Crystal; Space group; System; Theory; Remark; Mean atomic volume [Å3/atom]
AsGa2In2N3; Pmm2; (010) biaxial strain, ε = +1.2%; GFN1-xTB (tight binding); -; 17.2
VAu7; Fm-3m; -; PET-OMat-S (machine-learned potential); -; 17.7
F6MnRh; R-3; -; DFT (r2SCAN); not the ground state; 12.0
SrLaAg2Ga2; P-3m1; -1.2% uniaxial strain along [11-20]; MS-B86bl; -; 25.4